According to DFT-r2SCAN, AuIrLa$_2$ in P2$_1$/m, #11 has a hyperbolic bandwidth of 0.00 eV, a C* (CIE L*C*h) of 3, a CIE L* of 74, a colour coordinate a* of 0.00, a CIE 1976 colour parameter b* of -3 and a minimum plasma energy over polarizations of 3.47 eV.

According to r2SCAN, with independent particles, Bi$_2$Pd$_3$Se$_2$ in C2/m, #12 has a 193 nm k value of the film of 1.69, a real part of the film's complex refractive index at 193 nm of 1.33 and a film thickness required to reach an optical density of 3 at 193 nm of 65 nm.

According to DFT-r2SCAN, ScY$_2$Te$_4$ in C2/m, #12 has a daylight transmittance at a film thickness of 200 nm of 5 %, a localised surface plasmon Q factor (−ε$_1$/ε$_2$) for 555 nm light of 0.00, a reflectance at 555 nm of 30 % and a reflectivity difference ΔR between polarisations at λ = 555 nm of 3 points.

According to strained cells' levels (r2SCAN, without spin-orbit coupling), 2H-LiNbSe2 in P63/mmc has a DP constant for holes of 2.5 eV.

According to DFT-r2SCAN, zirconium nitride fluoride (ZrNF) in P2$_1$/c, #14 (remark: without LO-TO splitting) has a highest phonon wavenumber at q = 0 (without LO–TO splitting) of 810 cm⁻¹.

At the DFT-r2SCAN level, the (100) surface plane of Ba$_3$NaO$_2$ in P2$_1$/m, #11 shows a work function Φ of 2.19 eV.

At the DFT-HSE06 level, Sr$_2$CaB$_2$O$_6$ in C2/c, #15 shows a theoretical band gap of 6.40 eV.

At the DFT-r2SCAN level, Cd6PdO8 in Fm-3m shows a max. principal κ$_L$ (300 K, BTE, r2SCAN) of 5.64 W m⁻¹ K⁻¹.

At the DFT-r2SCAN level, InCd$_6$Sr$_2$ in Cmcm, #63 shows a minimum optical vibrational frequency of 27 cm⁻¹, a maximum zone-center phonon frequency without the nonanalytic correction of 167 cm⁻¹ and a frequency of Sr vibrating in phase with its periodic images of 105.4 cm⁻¹.

At the r2SCAN, with independent particles level, SnV6O12 in R-3 shows a 248 nm k value of the film of 0.87 and a real part of the film's complex refractive index at 248 nm of 2.92.

At the DFT-r2SCAN level, monoclinic Pd3PrSb2 in #12 shows a middle principal plasma frequency normalised by the highest of 0.73, a solar absorptance α$_s$ (flat surface) of 46 %, a daylight transmittance at a film thickness of 10 nm of 33 %, a localised surface plasmon Q factor (−ε$_1$/ε$_2$) for 633 nm light of 0.01, a reflectance at 633 nm of 48 % and a reflectivity difference ΔR between polarisations at λ = 633 nm of 7 points.

At the DFT-r2SCAN level, Al$_2$Ni$_5$Ge in I4/mmm, #139 shows a volume of 11.4 Å^3/atom.

According to DFT-r2SCAN, TlTeI$_3$ in P1, #1 has a ΔH$_f$ of -0.35 eV per atom.

At the r2SCAN+rVV10 level, KDyCdTe3 in Cmcm shows a bulk modulus K of 24 GPa.

According to DD-r2SCANH, dialuminum trisulfide (Al$_2$S$_3$) in R$\bar{3}$c, #167 has an excess of the smallest direct bandgap over the fundamental bandgap at the DD-r2SCANH level of 0.32 eV.

According to phonons at Γ and the response to a field (r2SCAN), Cd$_5$SeS$_4$ in R3m, #160 has an ε$_s$ (AMSET input) of 9.3 and an effective phonon energy for polar optical scattering of 34 meV.

According to DFT-r2SCAN, Ti2Ga3 in P4/m has a magnetization M of 0.00 Bohr magnetons per atom.

At the DFT-r2SCAN level, Li2Cd2O3 in R-3m (temperature: 300) shows a c-axis κ$_{lat}$ at 300 K from first-principles Boltzmann transport (r²SCAN) of 4.27 W m⁻¹ K⁻¹.

At the r2SCAN+U level, Fe$_2$AlO$_5$B in Pbam, #55 shows a bulk modulus K of 184 GPa.

At the DFT-r2SCAN level, the (100) surface plane of In$_2$Sr$_4$O$_7$ in P2$_1$/c, #14 shows an E$_{surf}$ of 0.59 J/m^2.

At the HSEsol level, Be$_4$CdTe$_5$ in I$\bar{4}$, #82 shows a theoretical minimum direct band gap of 3.19 eV, a bandgap calculated with spin–orbit coupling (SOC) of 2.41 eV, a density of 5.47 g/cm³ and an energy relative to the most stable decomposition products of 25 meV/atom.

At the r2SCAN, with independent particles level, SnNi$_4$Sc in F$\bar{4}$3m, #216 shows a 365 nm k value of the film of 2.86 and a real part of the film's complex refractive index at 365 nm of 2.25.

According to DFT-r2SCAN, the (001) surface plane of Ni$_9$Mn$_2$Li in P4/mmm, #123 has an E$_{surf}$ of 1.90 J/m^2.

According to Boltzmann equation in PBEsol, SnMgTl$_2$Te$_4$ in I$\bar{4}$2m, #121 (temperature: 300) has a mean frequency-normalised phonon broadening at 300 K from Boltzmann transport with the PBEsol functional of 8.06 %.

According to DFT-r2SCAN, the (0001) surface plane of Mn$_3$TaHf$_2$ in P$\bar{3}$m1, #164 has an E$_{surf}$ of 1.85 J/m^2.

At the DFT-r2SCAN level, SnSc$_2$Te$_4$ in C2/m, #12 (temperature: 300, grain: 50) shows a max. principal κ$_L$ (300 K, BTE, r2SCAN) of 2.07 W m⁻¹ K⁻¹, a direction-averaged phonon thermal conductivity of the isotopically pure crystal at 300 K from the Boltzmann transport equation with r2SCAN of 1.56 W m⁻¹ K⁻¹, a four-phonon (4ph) share of scattering among the phonons responsible for heat transport at 300 K from the Peierls–Boltzmann equation in r2SCAN of 11.1 %, a thermal-conductivity-weighted median phonon mean free path at 300 K from r2SCAN BTE calculations of 19.4 nm, a κ$_{ph}$,a (300 K, r2SCAN BTE) of 1.07 W m⁻¹ K⁻¹ and a BTE-calculated b-direction phonon thermal conductivity κ$_{ph}$ at 300 K in r2SCAN of 2.07 W m⁻¹ K⁻¹.

According to Boltzmann equation in the hybrid HSE06, FeCu$_3$Na$_4$O$_8$ in R$\bar{3}$m, #166 (remark: without scattering by spins, k-mesh untested) has a ratio of maximum to minimum directional lattice thermal conductivity at 300 K from the Boltzmann transport equation with HSE06 of 1.87, a smallest principal value of the HSE06 BTE lattice thermal conductivity tensor at 300 K of 8.96 W m⁻¹ K⁻¹ and an average lattice thermal conductivity at 300 K (HSE06) of 14.1 W m⁻¹ K⁻¹.

At the r2SCAN+D4 level, the (001) surface of HfGeTe3 in Pnma shows an E$_{vac}$ − E$_{VBM}$ of 4.77 eV.

According to HSE06+D3, Bi2Sb2S3 in R-3m has a ΔH$_f$ of -0.26 eV per atom.

At the r2SCAN+D4 level, TaSe$_5$ in Cmcm, #63 shows a ΔH$_f$ of -0.44 eV per atom.

According to DFT-HSE06, BaBi2Ta2O9 in Fmm2 has a magnetization M of 0.00 Bohr magnetons per atom.

At the DFT-HSE06 level, Ga4SnSb2S in I-42m shows a theoretical minimum direct band gap of 0.75 eV.